{"compound": "CsSe₃U", "space_group": "Pm3̄m, cubic", "method": "r²SCAN+rVV10", "volume [Å³ per atom]": 32}
{"compound": "TlSrCrF6", "space_group": "Imma", "method": "r²SCAN+U", "net magnetic moment [μB per atom]": 0.3}
{"compound": "MgNi2Zn", "space_group": "Fm-3m", "method": "r2SCAN", "interband ε2 (0.5 eV)": 27, "interband ε2 (0.75 eV)": 24, "interband ε2 (1 eV)": 21, "interband ε2 (1.25 eV)": 20, "interband ε2 (1.5 eV)": 19, "interband ε2 (2 eV)": 13}
{"compound": "Co₃PdPt₁₂", "space_group": "P4/mmm, tetragonal", "method": "r2SCAN", "net magnetic moment [μB per atom]": 0.6}
{"compound": "inverse trirutile Cr₂MoO₆", "method": "r²SCAN+U", "Neel temperature [K]": 67, "mean field temperature [K]": 88, "Curie Weiss temperature [K]": 2.4, "magnon bandwidth [meV]": 26, "fastest magnon speed [km/s]": 4.0}
{"compound": "Au₃Se₄V", "space_group": "P4̄3m, cubic", "method": "r²SCAN+SOC", "valence split off energy [eV]": 0.048, "valence spin splitting [meV]": 0.00, "conduction spin splitting [meV]": 0.00}
{"compound": "Al₂CFe₄Mn₂", "space_group": "P4/mmm, tetragonal", "method": "r2SCAN", "nearest neighbours (Fe–C) [Å]": 1.91, "nearest neighbours (Mn–C) [Å]": 2.00, "nearest neighbours (Fe–Fe) [Å]": 2.47, "nearest neighbours (Fe–Al) [Å]": 2.54}
{"compound": "YMgPd2As2", "space_group": "P63/mmc", "method": "r2SCAN", "colour CIELAB (L*)": 66, "colour CIELAB (a*)": 2, "colour CIELAB (b*)": -3, "colour CIELAB (C*)": 4}